Computed values

Na₂LaNiAl₂₁O₃₅ (P-1, No. 2) / HSE06 / calculated bandgap energy: 5.0 eV
HfTa9O25 (P-1) / HSE06 / calculated bandgap energy: 2.0 eV
K₄SeS (P4/mmm, No. 123) / HSE06 / calculated bandgap energy: 3.1 eV
K2Zn2ZrS5 (C2/m) / HSE06 / calculated bandgap energy: 1.5 eV
Cu₁₆GeB₁₆Se₁₅S₁₆ (P1, No. 1), start: r²SCAN / GW (G0W0 from r2SCAN) / calculated bandgap energy: 0.8 eV
intermetallic InSn₃ (I-42d, No. 122) / r2SCAN+rVV10 / calculated bandgap energy: 0.0 eV
AgCdAlTe3 (Cm) / HSE06 / calculated bandgap energy: 1.3 eV
AlBO₃ (C2/c, No. 15) / HSE06 / calculated bandgap energy: 8.7 eV